compound & case & theory & remark & result \\
\hline
clean TiN(100) surface & I atom (bonded to Hf, and to Ti of the surface; one of 4 alike) of intact adsorbed HfI4, surface coverage 0.86 nm⁻² & RPBE ΔSCF on r2SCAN+rVV10 geometries & its lab check passed, but had no case like this & I 3d5/2 core-level binding energy (CLBE, Fermi-level reference, aligned to one measured peak) 620.23 eV \\
amorphous Al$_{2}$O$_{3}$ surface with OH at an areal density of 7.2 nm⁻² & I atom (in I3Si; bonded to Si; one of 3 alike) of reacted SiI4 (split into I3Si (on O) and I (with no bond to the surface)), surface coverage 0.90 nm⁻² & r2SCAN ΔSCF on r2SCAN+rVV10 geometries & its lab check passed, but had no case like this; one small patch, and a learned potential made the glass; the surface is metastable, as it has a lower form; other products may be lower & I 3d5/2 binding energy (referenced to the vacuum level of the adsorbate-free surface, calibrated to one measured line) 625.34 eV \\
H_fcc/Ru(0001) at θ_H = 1 & I atom (bonded to 3 Ru of the surface) of reacted SiI4 (split into I3Si (on Ru) and I (on Ru)), surface coverage 0.99 nm⁻² & RPBE ΔSCF on r2SCAN+rVV10 geometries & its lab check passed, but had no case like this; other products may be lower & I 3d5/2 core-level binding energy (CLBE, Fermi-level reference, aligned to one measured peak) 619.56 eV \\
clean (001) face of TiSi$_{2}$ in the C54 structure & I atom (bonded to Si, and to Ti of the surface; one of 2 alike) of intact adsorbed SiH2I2, surface coverage 0.64 nm⁻² & RPBE ΔSCF on r2SCAN+rVV10 geometries & its lab check passed, but had no case like this; the thin slab distorts; the surface is metastable, as it has a lower form; at best metastable, as a reacted form is lower & I 3d5/2 core-level binding energy (CLBE, Fermi-level reference, aligned to one measured peak) 620.78 eV \\
hydroxyl-covered monoclinic HfO$_{2}$($\bar{1}$11) with OH densities of 2.3 nm⁻² (terminal) and 2.3 nm⁻² (bridging) & I atom (in HHfI2O; bonded to Hf, and to Hf of the surface; accepting an H bond from O) of the adsorbed product of the step O-HfI3* + H2O → O-HfI2(OH)* + HI (earlier: HfI4 binds at O-H and loses I as HI), surface coverage 0.76 nm⁻² & r2SCAN ΔSCF on r2SCAN+rVV10 geometries & its lab check passed, but had no case like this; the product may have lower forms & I 3d5/2 binding energy (referenced to the vacuum level of the adsorbate-free surface, calibrated to one measured line) 624.26 eV \\
bare Mo(110) & I atom (bonded to Hf, and to Mo of the surface) of intact adsorbed HfI4, coverage 0.89 per nm² & r2SCAN ΔSCF on r2SCAN+rVV10 geometries & its lab check passed, but had no case like this; partly dissociated, with a bond stretched by over 18% & I 3d5/2 core-level binding energy (CLBE, Fermi-level reference, aligned to one measured peak) 620.00 eV \\
gaseous gallium triiodide (GaI3) & I atom (bonded to Ga; one of 3 alike), free molecule & HSE06 ΔSCF on r2SCAN+rVV10 geometries & its lab check passed, but lacked some of these elements & I 3d5/2 core-electron binding energy (CEBE) relative to vacuum after calibration to a single measured line 626.51 eV; I 3d5/2 core-electron binding energy shift (ΔCEBE) relative to I bound to H in an isolated HI molecule -1.05 eV \\
clean Si(100)-p(2×2) surface with asymmetric dimers & I atom (bonded to Si) of intact adsorbed SiH2I2, surface coverage 0.85 nm⁻² & HSE06 ΔSCF on r2SCAN+rVV10 geometries & its lab check passed, but had no case like this; at best metastable, as a reacted form is lower & I 3d5/2 binding energy (referenced to the vacuum level of the adsorbate-free surface, calibrated to one measured line) 625.63 eV \\
amorphous Si3N4 with 4.3 NH2 and 4.3 NH per nm² & I atom (bonded to Hf; one of 4 alike) of intact adsorbed HfI4, coverage 0.86 per nm² & r2SCAN ΔSCF on r2SCAN+rVV10 geometries & its lab check passed, but had no case like this; one small patch, and a learned potential made the glass; the surface is metastable, as it has a lower form; at best metastable, as a reacted form is lower & I 3d5/2 binding energy (referenced to the vacuum level of the adsorbate-free surface, calibrated to one measured line) 622.96 eV \\
amorphous InGaZnO$_{4}$ surface with OH at an areal density of 6.9 nm⁻² & I atom (bonded to Si; accepting an H bond from O) of intact adsorbed SiH2I2, surface coverage 0.86 nm⁻² & PBEsol ΔSCF on r2SCAN+rVV10 geometries & its lab check passed, but had no case like this; one small patch, and a learned potential made the glass; the surface is metastable, as it has a lower form; at best metastable, as a reacted form is lower & I 3d5/2 binding energy (referenced to the vacuum level of the adsorbate-free surface, calibrated to one measured line) 625.35 eV \\
adsorbate-free (100) surface of Si$_{0.5}$Ge$_{0.5}$ with p(2×2)-ordered tilted dimers & I atom (in H2ISi; bonded to Si, and to Si of the surface) of reacted SiH2I2 (split into H2ISi (on Ge and Si) and I (on Si)), surface coverage 0.82 nm⁻² & PBEsol ΔSCF on r2SCAN+rVV10 geometries & its lab check passed, but had no case like this; one random arrangement of the alloy; other products may be lower & I 3d5/2 binding energy (referenced to the vacuum level of the adsorbate-free surface, calibrated to one measured line) 625.56 eV \\
clean NiSi(010) slab (Miller indices referred to the Pnma cell with b shortest) & I atom (in I2Si; bonded to Si, and to Ni of the surface; one of 2 alike) of reacted SiI4 (split into I2Si (on Ni and Si) and 2 × I (on Ni and Si)), surface coverage 0.89 nm⁻² & r2SCAN ΔSCF on r2SCAN+rVV10 geometries & its lab check passed, but had no case like this; the thin slab distorts; the surface is metastable, as it has a lower form; other products may be lower & I 3d5/2 core-level binding energy (CLBE, Fermi-level reference, aligned to one measured peak) 619.65 eV \\
bare Rh(111) & I atom (in ISi; bonded to Si) of reacted SiI4 (split into ISi (on Rh) and 3 × I (on Rh)), coverage 1.01 per nm² & PBEsol ΔSCF on r2SCAN+rVV10 geometries & its lab check passed, but had no case like this; other products may be lower; a charge-transfer final state, so the main line may lie higher & I 3d5/2 core-level binding energy (CLBE, Fermi-level reference, aligned to one measured peak) 619.59 eV \\
bare Cu(111) & I atom (bonded to 3 Cu of the surface; one of 3 alike) of reacted SiI4 (split into ISi (on Cu) and 3 × I (on Cu)), coverage 1.14 per nm² & PBEsol ΔSCF on r2SCAN+rVV10 geometries & its lab check passed, but had no case like this; other products may be lower & I 3d5/2 core-level binding energy (CLBE, Fermi-level reference, aligned to one measured peak) 619.38 eV \\
0.25 ML O(fcc)/Ir(111)-(2×2) & I atom (bonded to 3 Ir of the surface; accepting an H bond from O) of reacted HI (split into I (on Ir) and H (on O)), surface coverage 0.98 nm⁻² & RPBE ΔSCF on r2SCAN+rVV10 geometries & its lab check passed, but had no case like this; other products may be lower & I 3d5/2 core-level binding energy (CLBE, Fermi-level reference, aligned to one measured peak) 619.80 eV \\
OH-terminated m-ZrO$_{2}$($\bar{1}$11) (4.5 bridging OH nm⁻²) & I atom (bonded to 2 Zr of the surface) of reacted SiH2I2 (split into SiH2 (on O and Zr), I (on Zr) and I (with no bond to the surface)), surface coverage 0.75 nm⁻² & HSE06 ΔSCF on r2SCAN+rVV10 geometries & its lab check passed, but had no case like this; other products may be lower & I 3d5/2 binding energy (referenced to the vacuum level of the adsorbate-free surface, calibrated to one measured line) 623.51 eV \\
bare W(110) & I atom (bonded to 3 W of the surface) of reacted EtI (split into C2H5 (on W) and I (on W)), coverage 0.88 per nm² & PBEsol ΔSCF on r2SCAN+rVV10 geometries & its lab check passed, but had no case like this; other products may be lower & I 3d5/2 core-level binding energy (CLBE, Fermi-level reference, aligned to one measured peak) 620.26 eV \\
gaseous tin tetraiodide (SnI4) & I atom (bonded to Sn; one of 4 alike), free molecule & r2SCAN ΔSCF on r2SCAN+rVV10 geometries & - & I 3d5/2 core-electron binding energy (CEBE) relative to vacuum after calibration to a single measured line 626.36 eV; I 3d5/2 core-electron binding energy shift (ΔCEBE) relative to I bound to H in an isolated HI molecule -1.20 eV; I 3d5/2 binding-energy shift excluding final-state relaxation, relative to I bound to H in gaseous HI 0.20 eV; screening contribution to the I 3d5/2 binding energy shift with respect to I bound to H in gaseous HI -1.40 eV \\
clean RuAl(110) surface & I atom (bonded to Si, and to Ru of the surface; one of 2 alike) of intact adsorbed SiH2I2, surface coverage 1.00 nm⁻² & r2SCAN ΔSCF on r2SCAN+rVV10 geometries & its lab check passed, but had no case like this; at best metastable, as a reacted form is lower & I 3d5/2 core-level binding energy (CLBE, Fermi-level reference, aligned to one measured peak) 620.72 eV \\
gaseous iodomethane (CH3I) & I atom (bonded to C), free molecule & r2SCAN ΔSCF on r2SCAN+rVV10 geometries & - & I 3d5/2 core-electron binding energy (CEBE) relative to vacuum after calibration to a single measured line 626.69 eV; I 3d5/2 core-electron binding energy shift (ΔCEBE) relative to I bound to H in an isolated HI molecule -0.87 eV; I 3d5/2 binding-energy shift excluding final-state relaxation, relative to I bound to H in gaseous HI -0.47 eV; screening contribution to the I 3d5/2 binding energy shift with respect to I bound to H in gaseous HI -0.40 eV \\
amorphous SiO$_{2}$ surface with OH at an areal density of 4.1 nm⁻² & I atom (bonded to Hf; I-Hf 2.69 Å; one of 2 alike) of intact adsorbed HfI4, surface coverage 0.69 nm⁻² & r2SCAN ΔSCF on r2SCAN+rVV10 geometries & its lab check passed, but had no case like this; one small patch, and a learned potential made the glass; the surface is metastable, as it has a lower form & I 3d5/2 binding energy (referenced to the vacuum level of the adsorbate-free surface, calibrated to one measured line) 624.72 eV \\
gaseous iodoethane (EtI) & I atom (bonded to C), free molecule & RPBE ΔSCF on r2SCAN+rVV10 geometries & - & I 3d5/2 core-electron binding energy (CEBE) relative to vacuum after calibration to a single measured line 626.35 eV; I 3d5/2 core-electron binding energy shift (ΔCEBE) relative to I bound to H in an isolated HI molecule -1.21 eV \\
gaseous diiodosilane (SiH2I2) & I atom (bonded to Si; one of 2 alike), free molecule & HSE06 ΔSCF on r2SCAN+rVV10 geometries & - & I 3d5/2 core-electron binding energy (CEBE) relative to vacuum after calibration to a single measured line 626.64 eV; I 3d5/2 core-electron binding energy shift (ΔCEBE) relative to I bound to H in an isolated HI molecule -0.92 eV \\
clean NiAl(110) surface & I atom (bonded to 2 Ni and Al of the surface; one of 3 alike) of reacted SiI4 (split into Si (on Al and Ni) and 4 × I (on Al and Ni)), surface coverage 1.08 nm⁻² & RPBE ΔSCF on r2SCAN+rVV10 geometries & its lab check passed, but had no case like this; other products may be lower & I 3d5/2 core-level binding energy (CLBE, Fermi-level reference, aligned to one measured peak) 619.95 eV \\